Computed values

Calculations on a substitutional Ta impurity at the Zr site (Ta_{Zr}) in HfZrN2 (space group P-6m2) (1-in-9 replacement) with DFT-PBEsol yield a substitutional energy of 1.33 eV.
Calculations on a neutral O vacancy (next to 2 Sb) in Ba3YSb2O9 (space group P-3m1) (30-atom cell) with DFT-HSE06 yield an electronic density of states near the Fermi level (within about 0.4 eV) of 0.054 states/eV per atom.